Calculated properties

formula; symmetry; case; theory; remark; result
Al(OH)2(H2O)-NHAl(OH)2(H2O)(aq); -; prior to attack on the bond marked by the dash; ωB97M-V/SMD//B3LYP-D4; -; "Al-N Wiberg bond order (bond to the leaving group) 0.43; intrinsic atomic orbital charge on the central Al 1.55 e; intrinsic atomic orbital charge on the leaving N -1.07 e; HOMO energy -10.821 eV; LUMO energy (may be a diffuse state) 0.446 eV"
4H-SiC; P63mc; C–O complex (C(i)–O(i)), total magnetic moment 1 μB for q = -1 and 0 μB for q = -2; HISS; such values missed their lab check; "relaxation energy (charge -1, from the geometry of charge -2) 1.00 eV; Huang Rhys factor (charge -1, from the geometry of charge -2) 23; effective phonon energy (charge -1, along the -1/-2 configuration coordinate) 41 meV; relaxation energy (charge -2, from the geometry of charge -1) 0.59 eV; Huang Rhys factor (charge -2, from the geometry of charge -1) 9.6; effective phonon energy (charge -2, along the -1/-2 configuration coordinate) 57 meV"
InGaZnO4 in the amorphous state; -; "O atom (bonded to 1 In, 1 Ga and 2 Zn; to 1 In, 1 Ga and 1 Zn without the defect; 3.24 Å from the defect) at an O vacancy with one H 2.1 Å away (charge -1; as H on metal; the missing O was bonded to 1 Ga and 2 Zn; the metals nearest to the vacant site are Zn at 1.4 Å, Ga at 1.6 Å, Zn at 2.8 Å, Zn at 3.4 Å and Zn at 3.6 Å)"; HSE06 on r²SCAN geometries; "such values missed their lab check; a learned potential made the glass; metals trap two of the electrons, and in HSE06 such forms are almost never as stable as charge +1"; quadrupole coupling C_Q of ¹⁷O -2.68 MHz
Si(100)-(2×1), with one Cl on each dimer atom; -; "O atom (in C4H12O4Ti; bonded to C and Ti; O-C 1.40 Å, O-Ti 1.81 Å; one of 2 alike) of reacted Ti(OMe)4 (turned into C4H12ClO4Ti (with Cl from the slab, on Si)), coverage 0.85 per nm²"; PBEsol ΔSCF on r²SCAN+rVV10 geometries; "its lab check passed, but had no case like this; other products may be lower"; core-level O 1s binding energy (from the vacuum level of the adsorbate-free surface, calibrated to one measured line) 536.56 eV
hydroxylated ZnO(0001) (wurtzite) with 5.6 μ-OH per nm²; -; "reaction O-H* + O-ZnCl* → (O)2Zn* + HCl (later ligand exchange; following O-H* + ZnCl2 → O-ZnCl* + HCl; the grafted Zn is bonded to one O and one OH of the surface), cell area 1.08 nm²"; r²SCAN+rVV10; "this method missed its lab check on barriers; the polar slab has an unscreened field; the saddle may be that of another motion"; "activation barrier 2.63 eV; reverse barrier (from the adsorbed products) 0.12 eV; overall barrier (largest rise from any state to a later one, desorption included) 2.99 eV"
alpha-quartz GeO2; P3121; Pt substitutional on Ge (Pt(Ge)), μi = μi(pure element) for every species; r²SCAN with HSE06 band edges; not checked against measurements; "formation energy with Fermi level in mid gap 6.89 eV; most stable charge with Fermi level in mid gap 0.00 e"
W; Im-3m; W-site S impurity at the mixed dislocation (b = 1/2⟨111⟩, character angle 71°), b = 1/2⟨111⟩, ξ ∥ ⟨111⟩, (110) glide plane, defect repeated periodically every 8.2 Å along the line; PBEsol; -; "distance from S to its nearest atom (at the core) 2.35 Å; Löwdin charge of S (at the core) 0.13 e; distance of its best site from the core's centre 1.0 Å; excess Voronoi volume of its best site in the clean core -3.1 %"
CoH(PF3)4 on the Si-terminated (111) surface of CoSi2 precovered with 5.4 Cl/nm²; -; supercell area of 1.49 nm²; RPBE//rev-vdW-DF2; the same calculation in rev-vdW-DF2 missed its lab check on clean surfaces; "adsorption energy (negative if bound) 0.30 eV; change in adsorption energy from the clean surface (positive if weaker) 0.04 eV"
InAl3P4; P-43m; Rh substitutional on Al (Rh(Al)), chemically ordered alloy, growth conditions giving the lowest formation energy, Δμ(Rh) = -1.3 eV, Δμ(Al) = -1.03 eV with respect to elemental Rh and Al; r²SCAN with HSE06 band edges; not checked against measurements; "formation energy with Fermi level at valence band top (charge +2) 1.54 eV; formation energy with Fermi level at valence band top (charge +1) 1.78 eV; formation energy with Fermi level at valence band top (charge 0) 2.60 eV; formation energy with Fermi level at valence band top (charge -1) 4.20 eV; formation energy with Fermi level at valence band top (charge -2) 6.26 eV; formation energy with Fermi level in mid gap 2.60 eV"
amorphous Ga-Zn-O with Ga:Zn = 5:1; -; "Ga atom (bonded to 4 O; 3.33 Å from the defect) at an O vacancy (charge +2; the missing O was bonded to 3 Ga; nearest metals Ga at 2.0 Å, Ga at 2.1 Å, Ga at 2.7 Å, Ga at 2.9 Å and Ga at 3.3 Å)"; r2SCAN; "such values missed their lab check; a learned potential made the glass; includes a lasting rearrangement of the glass"; "quadrupole coupling C_Q of ⁷¹Ga 16.8 MHz; field-gradient asymmetry η 0.55"
TaSi2; P6222; free-standing [2-1-10] nanowire (d = 0.59 nm), 9 atoms per unit cell, composition Ta3Si6; RPBE on rescaled r²SCAN geometries; "this method missed its lab check on elements' work functions; partly reconstructed from the ideal cut"; work function 4.25 eV
α-Al2O3; R-3c; Zn on Al's site next to a vacancy of O, charge 0, spin 1/2, about C1 symmetry, nucleus: Al with 5 O at 1.83 to 1.95 Å, 3.09 Å from the atom with the most spin; DD-PBE0 on HSE06 geometries; the isotropic part lacks core polarization; "isotropic ²⁷Al hyperfine coupling a 132 MHz; axial ²⁷Al hyperfine coupling b (A∥ = a + 2b) 12.9 MHz"
SiO2 on Si0.75Ge0.25(110) strained to Si; -; Si dangling bond (backed by three Si, a centre of the Pb family) near the interface, 0.9 Å into the Si0.75Ge0.25 from interface 1, total charge 0, reaction: Si-H + H2O → Si-OH + H2; HISS; "one path at one site in one model; not checked against measurements"; "forward barrier 1.69 eV; reverse barrier 2.03 eV; reaction energy (final less initial state) -0.34 eV"
β-Ga2O3; C2/m; Mg–Si complex (Mg(Ga)–Si(Ga)), charge 0, at a 6-fold site of Ga and a 4-fold site of Ga, C1 symmetry, local vibrational mode: the 2nd highest of 4, mainly a stretch of O-Si; RPBE at r²SCAN's lattice; its lab check passed, but had no case like this; harmonic wavenumber 874 cm-1
thermal Ni2Si ALD with the precursor Ni(PF3)4 followed by the co-reactant SiH3N(CH3)2 on nickel-terminated δ-phase Ni2Si(100) (lattice constants b < a < c); -; doses: 10 Pa for 2 s then 100 Pa for 10 s, with 5 s purges; a mean-field microkinetic model on rev-vdW-DF2 (worse than guessing on published processes); "this model missed its lab check; growth from the precursor alone may be false; saturation is unsure, as dense layers rebuild the surface; no growth of Ni2Si, with solid C favoured; that may be false, as this functional puts deposition too far uphill"; "net Ni growth per cycle (400 °C) 0.10 atoms/nm²; net Si growth per cycle (400 °C) 0.20 atoms/nm²"
the aqueous cleavage of the Si-H bond of SiH(SiH3)2-H (a cluster model of silicon) by HF; -; 6 further explicit waters, etchant at 1 mol/L, associative path; B3LYP-D4/C-PCM; this method missed its lab check; Gibbs energy rise at 25 °C (between the two points that set ωB97M-V's barrier) 100.2 kJ/mol
MgZnO2; Pmc21; P on Mg's site, an ordered alloy, with the pure elements as reservoirs; HSE06; not checked against measurements; "formation energy with Fermi level in mid gap 0.49 eV; most stable charge with Fermi level in mid gap 3 e; formation energy with Fermi level at valence band top (charge +3) -5.31 eV; formation energy with Fermi level at valence band top (charge +2) -2.19 eV; formation energy with Fermi level at valence band top (charge +1) 1.19 eV"
amorphous In-Ga-Zn oxide (In:Ga:Zn = 3:2:1); -; "O atom (bonded to 2 Ga and 1 Zn; to 2 Ga and 2 Zn without the defect; 3.31 Å from the defect) at interstitial H (charge +1; as a hydroxyl; nearest metals Zn at 2.4 Å, In at 2.6 Å, Zn at 2.8 Å, Ga at 3.2 Å and Ga at 3.4 Å)"; HSE06 on r²SCAN geometries; "such values missed their lab check; a learned potential made the glass"; quadrupole coupling C_Q of ¹⁷O -4.94 MHz
splitting of WO2(OH)-OWO2OH (WO3 model cluster) at the W–O bond by H2O2 (its O–O bond remaining unbroken) under aqueous conditions; -; extra explicit waters: 3, etchant: 1 M, path: new group binds to the metal first; PBE0-D3(BJ)/SMD//B3LYP-D4; "this method missed its lab check; includes the metal's uptake of water; the metal may hold too few waters; forms with a further bridge, which can be much lower, were left out"; "Gibbs energy of the first transition state relative to the separated reactants (W-O forms, 25 °C) -6.3 kJ/mol; Gibbs energy of the first intermediate relative to the separated reactants (with the bond whole and a new group other than water on the metal, 25 °C) -19.6 kJ/mol; Gibbs energy of the second transition state relative to the separated reactants (H transfer, 25 °C) 7.5 kJ/mol; Gibbs energy of the second intermediate relative to the separated reactants (with the bond whole and a new group other than water on the metal, 25 °C) -16.8 kJ/mol; Gibbs energy of the third transition state relative to the separated reactants (W-O breaks and H transfer, 25 °C) -13.1 kJ/mol"
thermal-mode ALD of Mo5Si3, step 1 Mo(CO)6, step 2 SiH2Cl2, on the Si-terminated Mo5Si3(110) growth surface; -; doses: 10 Pa for 2 s then 100 Pa for 10 s, with 5 s purges; a mean-field microkinetic model on rev-vdW-DF2 (worse than guessing on published processes); "this model missed its lab check; growth from the precursor alone may be false; the model has no sink for the precursor's carbon, so any that stays limits growth; some by-products' volatility is assumed; no growth of Mo5Si3, with solid MoC favoured; that may be false, as this functional puts deposition too far uphill"; "net Mo growth per cycle (100 °C) 0.00 atoms/nm²; net Si growth per cycle (100 °C) 0.00 atoms/nm²"
amorphous In-Zn oxide (In:Zn = 5:1); -; "In atom (bonded to 5 O; 2.20 Å from the defect) at an O vacancy holding one H (charge +1; as H on metal; the missing O was bonded to 4 In; nearest metals In at 2.1 Å, In at 2.2 Å, In at 2.2 Å, In at 2.4 Å and In at 3.8 Å)"; r2SCAN; "such values missed their lab check, which had only other elements; a learned potential made the glass; includes a lasting rearrangement of the glass"; "quadrupole coupling C_Q of ¹¹⁵In 211 MHz; field-gradient asymmetry η 0.30"
wurtzite GaN; -; Li–Sc complex (Li(Ga)–Sc(Ga)), -1 charge state, S = 1/2, symmetry close to C1; r²SCAN on HSE06 geometries; -; "net spin on all the Ga atoms -0.02 electrons; net spin on all the Li atoms 0.02 electrons; net spin on all the N atoms 1.00 electrons; net spin on all the Sc atoms 0.00 electrons"
ZnTe (F-43m) with Al replacing 1.56% of the Zn atoms (2.8×10²⁰ cm⁻³); -; periodic doping with neutral atoms, cell held at the pristine r2SCAN+rVV10 size and shape; r2SCAN; the same calculation in HSE06 missed its lab check; change from spin-orbit coupling in the optical effective mass (undoped host with as many electrons in rigid bands) 1 %
(SH + H)/Ge(100)-(2×1) with one pair on every dimer and all pairs oriented alike along the row; -; band of the Ge-S stretch of SH bonded to Ge (2 modes per cell) at the reacting site after the step S-H* + Hf(NMe2)4 → S-Hf(NMe2)3* + HNMe2, 1.3 nm² surface cell; rev-vdW-DF2; the product may have lower forms; harmonic wavenumber (intensity-weighted mean) 350 cm-1